| Crystal | Functional | Remark | log K for binding at 25 °C |
|---|---|---|---|
| formation of [Ga(NH3)(H2O)5]³⁺ from [Ga(H2O)6]³⁺ and NH3 in water with loss of H2O | r2SCAN-D4/SMD//B3LYP-D4 with no outer waters | the same calculation in ωB97M-V/SMD missed its lab check; the method's mean absolute error on like measurements is 8.8 log units | 7.8 |